DFT results

According to TASK, K<sub>2</sub>O (dipotassium oxide) (R-3m, No. 166) (on the lattice of Tl2O) has a theoretical smallest direct gap of 2.074 eV. According to HSE06, Y<sub>3</sub>CuSe<sub>6</sub> (yttrium copper selenide) (P-1, No. 2) (+2% uniaxial strain along [001]) (remark: doubtful) has a theoretical smallest direct gap of 0.502 eV.